Computed values

| compound | space group | system | method | remark | ΔE_f [eV/atom] |
|---|---|---|---|---|---|
| La2NiGa6 | Fm-3m | - | OFR2 | doubtful: it includes the strain energy of another functional's geometry | -0.61 |
| MgMnF4 | C2/c | - | r2SCAN | - | -3.33 |
| Ga12TeSe5S4 | P2/m | - | vdW-DF2 | doubtful: it includes the strain energy of another functional's geometry | -0.26 |
| Ti4Pd4Au3 | I4/mmm | - | GAM | doubtful: it includes the strain energy of another functional's geometry | -0.31 |
| Fe2ErSi2 | I4/mmm | - | MACE-MPA-0 (machine-learned potential) | - | -0.69 |
| IrGe4 | Ccce | - | optB88-vdW | doubtful: it includes the strain energy of another functional's geometry | 0.00 |
| IrLi2Si3 | P63/mmc | - | MACE-MPA-0 (machine-learned potential) | - | -0.45 |
| Sn2Ge3SeTe4 | R3m | - | r2SCAN | - | -0.14 |
| AlPt4Sc2Ge | Amm2 | - | optB88-vdW | doubtful: it includes the strain energy of another functional's geometry | -1.08 |
| PdTeI2 | P21/m | 2D sheet, layer count 1 | HSE06+D3(BJ) | doubtful: it includes the strain energy of another functional's geometry | -0.40 |
| V2Sn3S10 | C2/m | sheet, 1 layer | rVV10 | - | -0.55 |
| PdTi2SiGe | Pmc21 | - | BEEF-vdW | - | -0.64 |
| GaAl4PAs4 | Imm2 | - | AM05 | doubtful: it includes the strain energy of another functional's geometry | -0.42 |
| Pd8Pt4Ti3Zr | I4/mmm | - | PET-OMAD-S (machine-learned potential) | - | -0.80 |
| TaSeTe | P3m1 | 2D sheet, layer count 1 | HSE06+D3(BJ) | doubtful: it includes the strain energy of another functional's geometry | -0.41 |
| Nb2RhS6 | C2/m | sheet, 1 layer | LDA | doubtful: it includes the strain energy of another functional's geometry | -0.94 |